Calculated properties

clean Co(0001), reaction Ru(EtCp)2 → Ru(EtCp)* + EtCp* (Ru(EtCp)2 = bis(ethylcyclopentadienyl)ruthenium) at a full inhibitor layer of butanal (bound by butanal → C4H7O* + ½ H2; 6.1 per nm²), less one molecule per cell,, cell footprint 1.47 nm², gas pressure set to 10 Pa / transition-state theory on rev-vdW-DF2//r2SCAN+rVV10 (remark: not checked against measurements; from a constrained structure, not a true saddle; the inhibitors move aside, over an unknown barrier; the reference layer relaxed to a lower form; with estimated vibrations) / log10 of the rate constant of the reaction from the adsorbed state in s⁻¹ (250 °C) -57.1
bare Rh(111), reaction Hf(NMe2)4 → C8H23HfN4* + H* (by C-H scission; Hf(NMe2)4 = tetrakis(dimethylamido)hafnium), 0.99 nm² cell, gas at 10 Pa / transition-state theory on optB88-vdW//r2SCAN+rVV10 (remark: r2SCAN+rVV10 missed its lab check on sticking probabilities; assumes that the H is carried off; crowded by its periodic images; its electronic state is in doubt; r2SCAN+rVV10's magnetism here may be an artefact) / log10 of the net rate per site in s⁻¹, ignoring competing reactions (150 °C) 4.1 / log10 of the net rate per site in s⁻¹, ignoring competing reactions (250 °C) 4.1 / log10 of the net rate per site in s⁻¹, ignoring competing reactions (350 °C) 4.0 / log10 of the net rate per site in s⁻¹, ignoring competing reactions (450 °C) 4.0
(0001)-oriented wurtzite ZnO with a hydroxyl-terminated surface carrying 5.6 bridged OH groups/nm², reaction O-H* + Ru(EtCp)2 → O-Ru(EtCp)* + EtCpH (Ru(EtCp)2 = bis(ethylcyclopentadienyl)ruthenium) at a full inhibitor layer of (dimethylamino)trimethylsilane (bound by SiMe3(NMe2) + H* → SiC3H9* + C2H7N; 2.8 per nm²), less one molecule per cell,, cell footprint 1.44 nm², gas pressure set to 10 Pa / transition-state theory on r2SCAN+rVV10 (remark: not checked against measurements; an unconfirmed saddle; the polar slab has an unscreened field; with estimated vibrations) / Arrhenius activation energy of the reaction from the adsorbed state (250 °C) 2.30 eV / log10 of the prefactor of the reaction from the adsorbed state in s⁻¹ (250 °C) 12.9 / log10 of the rate constant of the reaction from the adsorbed state in s⁻¹ (250 °C) -9.2 / log10 of the reverse rate constant in s⁻¹ (250 °C) 10.1 / log10 of the reaction probability per collision (250 °C) -18.5
hydroxylated hexagonal La₂O₃(0001) (10.0 OH/nm²), HfCl4 adsorbed on a full inhibitor layer of butanethiol (bound by BuSH + OH* → C4H9S* + H2O; 5.8 per nm²), 1.20 nm² periodic slab model / optB88-vdW//r2SCAN+rVV10 (remark: not checked against measurements; the slab has a lower form; the surface has many forms, and lower ones may exist) / molecular adsorption energy (negative if bound) -0.48 eV
clean W(110), reaction Ru(EtCp)2 → C14H17Ru* + H* (by C-H scission; Ru(EtCp)2 = bis(ethylcyclopentadienyl)ruthenium) at a full inhibitor layer of butanethiol (bound by BuSH → C4H9S* + ½ H2; 6.1 per nm²), less one molecule per cell,, 1.48 nm² periodic slab model / r2SCAN+rVV10 (remark: not checked against measurements; an unconfirmed saddle; the reference layer relaxed to a lower form) / transition-state energy (relative to the separated reactants) 1.01 eV / activation barrier (from the adsorbed state) 1.60 eV / shift of the transition-state energy by the inhibitor (inhibited less uninhibited surface, each at its best site) 5.03 eV
amorphous Al₂O₃ surface with an OH density of 7.2 nm⁻², reaction C7H5O2* + H* → PhCOOH at a full inhibitor layer of benzoic acid (bound by PhCOOH + OH* → C7H5O2* + H2O; 4.5 per nm²), 1.11 nm² periodic slab model / transition-state theory on r2SCAN+rVV10 (remark: this method missed its lab check on layers' densities and losses; one patch of a glass that a learned potential made; the saddle may be that of another motion; the slab has a lower form) / log10 of the net rate per site in s⁻¹, ignoring competing reactions (150 °C) -1.1 / log10 of the net rate per site in s⁻¹, ignoring competing reactions (250 °C) 1.7 / log10 of the net rate per site in s⁻¹, ignoring competing reactions (350 °C) 3.6 / log10 of the net rate per site in s⁻¹, ignoring competing reactions (450 °C) 4.9
non-crystalline TiO₂ with 4.1 OH nm⁻², on which O-H* + MoO₂Br₂ → O-MoO₂Br* + HBr has taken place, reaction MoO2Br* + H2 → MoHOBr(OH)*, cell footprint 1.46 nm², gas pressure set to 10 Pa / transition-state theory on r2SCAN+rVV10 (remark: not checked against measurements; one patch of a glass that a learned potential made; the precursor's own reaction is doubtful; with estimated vibrations) / log10 of the prefactor of the reaction from the adsorbed state in s⁻¹ (250 °C) 9.5 / log10 of the rate constant of the reaction from the adsorbed state in s⁻¹ (250 °C) -4.6
bare TiN(100) surface, tris(acetylacetonato)rhodium adsorbed, 1.78 nm² periodic slab model / transition-state theory on optB88-vdW//r2SCAN+rVV10 (remark: not checked against measurements; crowded by its periodic images; the adsorbed molecule has a nearly broken bond) / Arrhenius activation energy of molecular desorption (250 °C) 4.33 eV / log10 of the rate constant of molecular desorption in s⁻¹ (150 °C) -32.2 / log10 of the rate constant of molecular desorption in s⁻¹ (250 °C) -22.3 / log10 of the rate constant of molecular desorption in s⁻¹ (350 °C) -15.7 / log10 of the rate constant of molecular desorption in s⁻¹ (450 °C) -10.9
amorphous SiO₂ surface with an OH density of 4.1 nm⁻², GaCl3 adsorbed on a full inhibitor layer of (dimethylamino)trimethylsilane (bound by SiMe3(NMe2) + H* → SiC3H9* + C2H7N; 2.8 per nm²), 1.45 nm² periodic slab model / transition-state theory on rev-vdW-DF2//r2SCAN+rVV10 (remark: not checked against measurements; one patch of a glass that a learned potential made; the slab has a lower form; with estimated vibrations) / Arrhenius activation energy of molecular desorption (250 °C) 0.56 eV / log10 of the rate constant of molecular desorption in s⁻¹ (150 °C) 11.4 / log10 of the rate constant of molecular desorption in s⁻¹ (250 °C) 12.7
clean Ir(111), reaction MoCl5 → MoCl4* + Cl* at a full inhibitor layer of aniline (bound by aniline → aniline*; 1.3 per nm²), less one molecule per cell,, 1.59 nm² periodic slab model / rev-vdW-DF2//r2SCAN+rVV10 (remark: not checked against measurements) / transition-state energy (relative to the separated reactants) -3.35 eV / activation barrier (from the adsorbed state) 0.33 eV / shift of the transition-state energy by the inhibitor (inhibited less uninhibited surface, each at its best site) -0.05 eV / reaction energy (from the separated reactants to the adsorbed products) -3.62 eV
clean Ru(0001), bis(ethylcyclopentadienyl)ruthenium adsorbed on a full inhibitor layer of (diethylamino)trimethylsilane (bound by SiMe3(NEt2) → SiC7H18N* + ½ H2; 1.9 per nm²), less one molecule per cell,, cell footprint 1.57 nm², gas pressure set to 10 Pa / transition-state theory on rev-vdW-DF2//r2SCAN+rVV10 (remark: not checked against measurements; the inhibitors move aside, over an unknown barrier; with estimated vibrations) / log10 of the equilibrium fractional coverage by the intact molecule, ignoring reactions (250 °C) 0.0
hydroxylated m-ZrO₂(1̄11) with 4.5 nm⁻² bridging OH, after O-H* + MoOF₄ → O-MoOF₃* + HF, reaction MoOF3* + H2 → MoHOF2* + HF, 1.33 nm² periodic slab model / r2SCAN+rVV10 (remark: not checked against measurements; the saddle may be that of another motion) / transition-state energy (relative to the separated reactants) 1.23 eV
amorphous HfO₂ surface with an OH density of 6.7 nm⁻², tetrakis(dimethylamido)molybdenum adsorbed, cell footprint 1.19 nm², gas pressure set to 10 Pa / transition-state theory on HSE06-D3(BJ)//r2SCAN+rVV10 (remark: not checked against measurements; a structure isn't fully relaxed; one patch of a glass that a learned potential made) / log10 of the equilibrium fractional coverage by the intact molecule, ignoring reactions (250 °C) -7.1
dimerized Ge(100)-(2×1) surface saturated with one H atom per dimer atom, reaction Si2H6 → SiH3* + SiH3*, cell footprint 1.28 nm², gas pressure set to 10 Pa / transition-state theory on HSE06-D3(BJ)//r2SCAN+rVV10 (remark: r2SCAN+rVV10 missed its lab check on sticking probabilities; a lower path may exist; with estimated vibrations) / log10 of the rate constant of the reaction from the adsorbed state in s⁻¹ (250 °C) -12.0
amorphous MoO3 with 4.1 OH per nm² (a model of molybdenum's native oxide), carrying the product of MoOCl4 → MoOCl3* + Cl*, reaction MoOCl3* + H2 → MoHOCl2* + HCl, 1.46 nm² periodic slab model / r2SCAN+rVV10 (remark: one patch of a glass that a learned potential made; the precursor's own reaction is doubtful) / Bader charge of the reacting Mo atom at the transition state 2.45 e / Bader charge of the reacting Cl atom at the transition state -0.36 e
Mo(110)-(2×1)-O (0.5 ML, threefold hollow sites), reaction Ru(tmm)(CO)3 → C7H5O3Ru* + H* (by C-H scission, on the surface's metal atoms; Ru(tmm)(CO)3 = tricarbonyl(trimethylenemethane)ruthenium), 1.12 nm² periodic slab model / RPBE//r2SCAN+rVV10 (remark: r2SCAN+rVV10 missed its lab check on barriers; a lower, reacted state exists; the saddle may be that of another motion) / activation barrier (from the adsorbed state) 0.41 eV